Computed values

Task: estimate the r²SCAN result for Ti4CrMnInAl(01-18) (R3m).
Answer: surface energy per unit area 1.82 J/m2